Simulation summary

cubic diamond (C), vacancy, charge -1, spin 3/2, about Td symmetry, nucleus: C with 4 C at 1.50 to 1.55 Å, 1.5 Å from the atom with the most spin, mean of 12 alike by HSE06 hybrid DFT => principal ¹³C hyperfine value (smallest in size) -4.40 MHz, principal ¹³C hyperfine value (middle in size) -6.50 MHz, principal ¹³C hyperfine value (largest in size) -6.80 MHz, core-polarization part of the isotropic ¹³C hyperfine coupling 0.62 MHz
the gas-phase dissociative ionization e⁻ + Rh(iPr-amd)(CO)2 → Rh(CO)2⁺ + iPr-amd + 2 e⁻, iPr-amd: N,N'-diisopropylacetamidinato by ωB97M-V//ωB97X-D3(BJ) (remark: not checked against measurements; a ground state's spin is unsure) => thermochemical threshold energy at 0 K 11.61 eV
amorphous indium gallium zinc oxide with an atomic ratio of In:Ga:Zn = 4:2:3, O atom (bonded to 1 In and 2 Ga; 3.31 Å from the defect) at an O vacancy holding two H (charge 0; as two H on metals; the missing O was bonded to 3 In; nearest metals In at 1.9 Å, In at 2.2 Å, In at 2.3 Å, Zn at 2.9 Å and Zn at 3.2 Å) by HSE06 on r²SCAN geometries (remark: such values missed their lab check; a learned potential made the glass) => quadrupole coupling C_Q of ¹⁷O 5.66 MHz
boron-doped AlN, hexagonal BN-like polymorph with planarity enforced, 6.25% cation-site doping, σ = 0, single SQS configuration, Al45B3N48 by DFT (PBEsol) (remark: not checked against measurements) => energy relative to the wurtzite phase 235.6 meV per formula unit
gaseous AsH2(NMe2)⁻, doublet, anion of: (dimethylamino)arsine by ωB97X-D3(BJ) (remark: the ion is at best metastable) => As-H distance (center to ligand) 1.523 Å, As-N distance 2.387 Å, H-As-H angle 94 degrees, smallest H-As-N angle 83 degrees, largest H-As-N angle 85 degrees
amorphous indium gallium zinc oxide with an atomic ratio of In:Ga:Zn = 2:1:1, O atom (bonded to 3 In and 1 Ga; to 2 In and 1 Ga without the defect; 2.76 Å from the defect) at interstitial H (charge -1; as H on metal; nearest metals In at 1.9 Å, In at 2.0 Å, Ga at 3.2 Å, Ga at 3.3 Å and In at 3.3 Å) by HSE06 on r²SCAN geometries (remark: such values missed their lab check; a learned potential made the glass; usually not the lowest form at this charge) => quadrupole coupling C_Q of ¹⁷O 3.16 MHz
gaseous MoHCl2, name: dichlorohydridomolybdenum by ωB97X-D3(BJ) => Mo-H distance 1.691 Å, Mo-Cl distance (center to ligand) 2.243 Å, Cl-Mo-Cl angle 126 degrees, smallest Cl-Mo-H angle 111 degrees, largest Cl-Mo-H angle 112 degrees
wurtzite Al0.67Sc0.33N with 12.5% Gd on the cation sublattice, σ = 0, monodomain, single SQS configuration, Al26Sc16Gd6N48 by DFT (PBEsol) (remark: not checked against measurements) => elastic constant C11 248 GPa, elastic constant C12 144 GPa, elastic constant C13 127 GPa, elastic constant C33 171 GPa, elastic constant C44 89 GPa